Computed values

r²SCAN predicts that monoclinic SbP3O9 in Cc (remark: signs depend on the cell's orientation) has a piezoelectric stress coefficient e11 of 0.39 C/m2, a piezoelectric stress coefficient e12 of 0.57 C/m2, a piezoelectric stress coefficient e13 of 0.49 C/m2, a piezoelectric stress coefficient e15 of -0.37 C/m2, a piezoelectric stress coefficient e24 of 0.09 C/m2 and a piezoelectric stress coefficient e26 of 0.09 C/m2. r²SCAN gives monoclinic Ta2O5 in Cm (remark: signs depend on the cell's orientation) a piezoelectric stress coefficient e11 of -0.78 C/m2, a piezoelectric stress coefficient e12 of 0.38 C/m2, a piezoelectric stress coefficient e13 of 0.92 C/m2, a piezoelectric stress coefficient e15 of 0.09 C/m2, a piezoelectric stress coefficient e24 of -0.12 C/m2 and a piezoelectric stress coefficient e26 of 0.33 C/m2. PBEsol+U predicts that RuAsO4 in I41md (remark: signs depend on the cell's orientation) has a piezoelectric stress coefficient e15 of -0.14 C/m2, a piezoelectric stress coefficient e31 of 0.04 C/m2 and a piezoelectric stress coefficient e33 of -0.08 C/m2. r²SCAN predicts that tetragonal CuCd2InS4 in I-42m (remark: signs depend on the cell's orientation) has a piezoelectric stress coefficient e14 of 0.28 C/m2 and a piezoelectric stress coefficient e36 of 0.28 C/m2. r2SCAN+rVV10 and r2SCAN predicts that orthorhombic Sr2BiGaS5 in Cmc2_1 (remark: signs depend on the cell's orientation) has a piezoelectric stress coefficient e15 of 0.33 C/m2, a piezoelectric stress coefficient e24 of 0.05 C/m2, a piezoelectric stress coefficient e31 of 0.07 C/m2, a piezoelectric stress coefficient e32 of 0.33 C/m2 and a piezoelectric stress coefficient e33 of -0.16 C/m2. r2SCAN+rVV10 and r2SCAN gives AgGaSnSe4 in I-4 (remark: signs depend on the cell's orientation) a piezoelectric stress coefficient e14 of 0.17 C/m2, a piezoelectric stress coefficient e15 of 0.01 C/m2, a piezoelectric stress coefficient e31 of 0.09 C/m2 and a piezoelectric stress coefficient e36 of 0.20 C/m2. r²SCAN gives triclinic SrWN3 in P1 (remark: signs depend on the cell's orientation) a piezoelectric stress coefficient e21 of -0.03 C/m2, a piezoelectric stress coefficient e22 of -1.00 C/m2, a piezoelectric stress coefficient e23 of -0.11 C/m2, a piezoelectric stress coefficient e24 of 0.15 C/m2, a piezoelectric stress coefficient e25 of 0.14 C/m2 and a piezoelectric stress coefficient e26 of 0.29 C/m2. r2SCAN+U and HSE06 gives tetragonal InGeWO6 in P4_2nm (remark: signs depend on the cell's orientation) a piezoelectric stress coefficient e15 of 0.48 C/m2, a piezoelectric stress coefficient e31 of 0.03 C/m2 and a piezoelectric stress coefficient e33 of -0.42 C/m2. r2SCAN+U and HSE06 predicts that GaSnMoO6 in P42nm (remark: signs depend on the cell's orientation) has a piezoelectric stress coefficient e15 of -0.26 C/m2, a piezoelectric stress coefficient e31 of -0.10 C/m2 and a piezoelectric stress coefficient e33 of -0.17 C/m2. r2SCAN+rVV10 and r2SCAN gives tetragonal AgIn5Te8 in P-42m (remark: signs depend on the cell's orientation) a piezoelectric stress coefficient e14 of -0.16 C/m2 and a piezoelectric stress coefficient e36 of -0.18 C/m2. r²SCAN gives rhombohedral ZnSc2GeO6 in R3 (remark: signs depend on the cell's orientation) a piezoelectric stress coefficient e11 of -0.24 C/m2, a piezoelectric stress coefficient e14 of 0.16 C/m2, a piezoelectric stress coefficient e15 of -0.49 C/m2, a piezoelectric stress coefficient e22 of -0.12 C/m2, a piezoelectric stress coefficient e31 of -1.96 C/m2 and a piezoelectric stress coefficient e33 of -2.98 C/m2. r2SCAN+U and HSE06 gives triclinic SrCoRhO6 in P1 (remark: signs depend on the cell's orientation) a piezoelectric stress coefficient e31 of 0.21 C/m2, a piezoelectric stress coefficient e32 of -0.17 C/m2, a piezoelectric stress coefficient e33 of 0.07 C/m2, a piezoelectric stress coefficient e34 of 0.02 C/m2, a piezoelectric stress coefficient e35 of 0.00 C/m2 and a piezoelectric stress coefficient e36 of -0.08 C/m2. r²SCAN gives orthorhombic MoO3 in Pna2_1 (remark: signs depend on the cell's orientation) a piezoelectric stress coefficient e15 of 0.60 C/m2, a piezoelectric stress coefficient e24 of 0.02 C/m2, a piezoelectric stress coefficient e31 of -2.09 C/m2, a piezoelectric stress coefficient e32 of -2.00 C/m2 and a piezoelectric stress coefficient e33 of 2.87 C/m2. r²SCAN predicts that monoclinic CaTiSi2O7 in C2 (remark: signs depend on the cell's orientation) has a piezoelectric stress coefficient e34 of -1.43 C/m2 and a piezoelectric stress coefficient e36 of -0.14 C/m2. r2SCAN+rVV10 and r2SCAN gives GaAlSe3 in Cc (remark: signs depend on the cell's orientation) a piezoelectric stress coefficient e11 of 0.14 C/m2, a piezoelectric stress coefficient e12 of -0.13 C/m2, a piezoelectric stress coefficient e13 of -0.02 C/m2, a piezoelectric stress coefficient e15 of 0.07 C/m2, a piezoelectric stress coefficient e24 of -0.05 C/m2 and a piezoelectric stress coefficient e26 of -0.07 C/m2. r²SCAN predicts that trigonal RbLiCrO4 in P31c (remark: signs depend on the cell's orientation) has a piezoelectric stress coefficient e11 of 0.12 C/m2, a piezoelectric stress coefficient e15 of 0.08 C/m2, a piezoelectric stress coefficient e31 of 0.16 C/m2 and a piezoelectric stress coefficient e33 of -0.23 C/m2. r2SCAN+rVV10 and r2SCAN gives trigonal Ge3TeSe2 in P3m1 (remark: signs depend on the cell's orientation) a piezoelectric stress coefficient e15 of 2.66 C/m2, a piezoelectric stress coefficient e22 of 1.22 C/m2, a piezoelectric stress coefficient e31 of -0.10 C/m2 and a piezoelectric stress coefficient e33 of 2.23 C/m2. r²SCAN gives SrGe4O9 in P321 (remark: signs depend on the cell's orientation) a piezoelectric stress coefficient e11 of -0.01 C/m2 and a piezoelectric stress coefficient e14 of -0.09 C/m2. r²SCAN predicts that Ga2TiO5 in P21 (remark: signs depend on the cell's orientation) has a piezoelectric stress coefficient e34 of -0.03 C/m2 and a piezoelectric stress coefficient e36 of -0.01 C/m2. r²SCAN predicts that monoclinic Sr6Sc2Al4O15 in C2 (remark: signs depend on the cell's orientation) has a piezoelectric stress coefficient e14 of -0.03 C/m2, a piezoelectric stress coefficient e16 of 0.35 C/m2, a piezoelectric stress coefficient e21 of 0.39 C/m2, a piezoelectric stress coefficient e22 of 0.43 C/m2, a piezoelectric stress coefficient e23 of 0.10 C/m2 and a piezoelectric stress coefficient e25 of -0.10 C/m2. r2SCAN+rVV10 and r2SCAN predicts that Ba5P2O2 in Ima2 (remark: signs depend on the cell's orientation) has a piezoelectric stress coefficient e15 of -0.07 C/m2, a piezoelectric stress coefficient e24 of -0.12 C/m2, a piezoelectric stress coefficient e31 of -0.53 C/m2, a piezoelectric stress coefficient e32 of -0.20 C/m2 and a piezoelectric stress coefficient e33 of 0.87 C/m2. r2SCAN+rVV10 and r2SCAN predicts that antarcticite (CaCl2·6H2O) (remark: signs depend on the cell's orientation) has a piezoelectric stress coefficient e11 of -0.02 C/m2 and a piezoelectric stress coefficient e14 of -0.03 C/m2. r2SCAN+U and HSE06 predicts that monoclinic La3YFe4O12 in Pm (remark: signs depend on the cell's orientation) has a piezoelectric stress coefficient e31 of 0.10 C/m2, a piezoelectric stress coefficient e32 of -0.09 C/m2, a piezoelectric stress coefficient e33 of -0.18 C/m2 and a piezoelectric stress coefficient e35 of -0.04 C/m2. r2SCAN+rVV10 and r2SCAN predicts that tetragonal Ba4As2S in I-42d (remark: signs depend on the cell's orientation) has a piezoelectric stress coefficient e14 of 0.01 C/m2 and a piezoelectric stress coefficient e36 of 0.27 C/m2. r2SCAN+rVV10 and r2SCAN predicts that Cd2SnSiAs4 in I-4 (remark: signs depend on the cell's orientation) has a piezoelectric stress coefficient e14 of 0.14 C/m2, a piezoelectric stress coefficient e15 of -0.01 C/m2, a piezoelectric stress coefficient e31 of -0.04 C/m2 and a piezoelectric stress coefficient e36 of -0.06 C/m2. r2SCAN+rVV10 and r2SCAN predicts that tetragonal AgCuZnSiTe4 in I-4 (remark: signs depend on the cell's orientation) has a piezoelectric stress coefficient e14 of -0.02 C/m2, a piezoelectric stress coefficient e15 of -0.02 C/m2, a piezoelectric stress coefficient e31 of -0.02 C/m2 and a piezoelectric stress coefficient e36 of -0.05 C/m2. r²SCAN gives triclinic Ti3TeO8 in P1 (remark: signs depend on the cell's orientation) a piezoelectric stress coefficient e31 of 0.08 C/m2, a piezoelectric stress coefficient e32 of -0.07 C/m2, a piezoelectric stress coefficient e33 of -0.03 C/m2, a piezoelectric stress coefficient e34 of 0.11 C/m2, a piezoelectric stress coefficient e35 of -0.04 C/m2 and a piezoelectric stress coefficient e36 of -0.03 C/m2. r2SCAN+rVV10 and r2SCAN predicts that monoclinic C6H5O3PSn in Cc (remark: signs depend on the cell's orientation) has a piezoelectric stress coefficient e31 of -0.10 C/m2, a piezoelectric stress coefficient e32 of 0.03 C/m2, a piezoelectric stress coefficient e33 of -0.19 C/m2 and a piezoelectric stress coefficient e35 of 0.02 C/m2. r²SCAN gives NiSi3P4 in I-42m (remark: signs depend on the cell's orientation) a piezoelectric stress coefficient e14 of -0.58 C/m2 and a piezoelectric stress coefficient e36 of -0.64 C/m2. r2SCAN+rVV10 and r2SCAN predicts that triclinic MgAl2Te2Se2 in P1 (remark: signs depend on the cell's orientation) has a piezoelectric stress coefficient e21 of -0.01 C/m2, a piezoelectric stress coefficient e22 of 0.04 C/m2, a piezoelectric stress coefficient e23 of 0.01 C/m2, a piezoelectric stress coefficient e24 of 0.01 C/m2, a piezoelectric stress coefficient e25 of -0.13 C/m2 and a piezoelectric stress coefficient e26 of 0.01 C/m2. r²SCAN gives orthorhombic SiO2 in C222_1 (remark: signs depend on the cell's orientation) a piezoelectric stress coefficient e14 of -0.01 C/m2, a piezoelectric stress coefficient e25 of -0.13 C/m2 and a piezoelectric stress coefficient e36 of 0.02 C/m2. r2SCAN+rVV10 and r2SCAN predicts that monoclinic Sn3GeSe4 in Pm (remark: signs depend on the cell's orientation) has a piezoelectric stress coefficient e31 of -0.15 C/m2, a piezoelectric stress coefficient e32 of -0.16 C/m2, a piezoelectric stress coefficient e33 of -0.40 C/m2 and a piezoelectric stress coefficient e35 of -0.05 C/m2.